formula  symmetry  functional  ħω_p [eV]  square root of the mean-square Fermi velocity [×10⁵ m/s]  ρ0λ product [×10⁻¹⁶ Ω m²]  smallest principal plasma frequency [eV]  maximum Drude plasma frequency [eV]  product of resistivity and electron mean free path along the most favourable axis [×10⁻¹⁶ Ω m²]
Sc5PS5  C2/m, No. 12  r2SCAN meta-GGA  3.67  5.72  21.8  3.12  4.02  18.7
Hf3Fe2Ir  P4/mmm, No. 123  r2SCAN meta-GGA  4.12  5.13  15.5  3.97  4.41  14.8
LaNiRhSnAs  P4/nmm  r2SCAN meta-GGA  3.32  3.25  17.0  2.57  3.64  14.6
Zr10AlSnSb4  I422, No. 97  r2SCAN meta-GGA  2.50  3.06  27.5  1.60  3.69  14.3
LaMnC  P4/nmm, No. 129  r2SCAN+rVV10  3.19  3.19  16.5  2.42  3.51  13.8
Y2IrAgGa4  Amm2, No. 38  r2SCAN meta-GGA  3.79  5.17  18.7  3.08  4.60  13.1
Y2Pt4SnGe3  P-4m2  r2SCAN meta-GGA  4.64  4.98  12.3  4.53  4.70  11.2
Y3RuBr3  P21/m  r2SCAN+rVV10  0.69  1.37  159  0.37  0.90  103